A neutral Zn-on-Te antisite (site 8 of 10) in MgCdZn8Te10 [P1] (40-atom cell, from the pure elements) was studied in DFT (PBEsol) (remark: doubtful), where its formation energy E_f equals 3.23 eV.
Neutral antisite Ta on the Mo sublattice in TaNbMoP3 [Amm2, #38] (pure-element reservoirs, 30-atom supercell) was studied in PET-OMat-S (machine-learned potential), where its formation energy E_f equals -0.48 eV.
Within r2SCAN meta-GGA, a neutral vacant Sb site in Nb5GaSb2 [C2/c, #15] (pure-element reservoirs, 32-atom supercell) is found to have a formation energy E_f of 3.53 eV.
Within r2SCAN meta-GGA, a neutral vacant O site (3-fold site) in ScBiRu2O6 [R3, #146] (pure-element reservoirs, 30-atom supercell) is found to have a formation energy E_f of 3.89 eV.
Within DFT (PBEsol), a neutral H interstitial in BaZnIn6 [P4/mmm] (32-atom cell, from the pure elements) is found to have a formation energy E_f of 0.48 eV.
Within DFT (PBEsol), a neutral vacant Al site in Mg6ZnAl [P-6m2, #187] (pure-element reservoirs, 48-atom supercell) is found to have a formation energy E_f of 0.65 eV.
A neutral vacant O site in Ba6In2O [P2_1/c, #14] (pure-element reservoirs, 36-atom supercell) was studied in DFT-LDA (remark: doubtful: it includes the strain energy of another functional's geometry), where its formation energy E_f equals 5.88 eV.
Within MACE-MPA-0+D3(BJ) (machine-learned potential), a neutral vacant Si site in ordered Ge0.5Si0.5C [R3m, #160] (pure-element reservoirs, 28-atom supercell) is found to have a formation energy E_f of 2.94 eV.
Within PET-MAD-S 1.6 (machine-learned potential), neutral antisite P on the As sublattice in Y4AsP2 [P2_1/m, #11] (pure-element reservoirs, 28-atom supercell) is found to have a formation energy E_f of 0.04 eV.
Within r2SCAN+SOC, neutral interstitial N in niobium nitride (NbN) [P-62m, #189] (in the nitrogen-rich limit, using a cell of 36 atoms) is found to have a formation energy E_f of 0.96 eV.
A neutral vacant Cd site in CdZn2O3 [Cc, #9] (pure-element reservoirs, 36-atom supercell) was studied in vdW-DF (remark: doubtful: it includes the strain energy of another functional's geometry), where its formation energy E_f equals 4.74 eV.
Within BLYP, a neutral Ni vacancy in LiScNiSi [F-43m] (32-atom cell, from the pure elements) (remark: doubtful: it includes the strain energy of another functional's geometry) is found to have a formation energy E_f of 1.78 eV.
A neutral vacant Pt site in Sc4Pt2AuAg [R-3m, #166] (pure-element reservoirs, 32-atom supercell) was studied in DFT-LDA (remark: doubtful: it includes the strain energy of another functional's geometry), where its formation energy E_f equals 3.37 eV.
The neutral N interstitial in Ba7Bi3O2 [I4/mmm, #139] (pure-element reservoirs, 24-atom supercell) was studied in HSE06 hybrid DFT (remark: doubtful: it includes the strain energy of another functional's geometry), where its formation energy E_f equals 0.24 eV.
Within r2SCAN+D3(BJ), neutral antisite Cl on the Cu sublattice in bandylite (H4CuBO4Cl) (pure-element reservoirs, 44-atom supercell) (remark: doubtful) is found to have a formation energy E_f of 5.40 eV.
Within MACE-MPA-0 (machine-learned potential), a neutral vacant S site (4-fold site) in manganese thiochromite (MnCr2S4) [P-1, #2] (pure-element reservoirs, 28-atom supercell) (remark: doubtful) is found to have a formation energy E_f of 2.45 eV.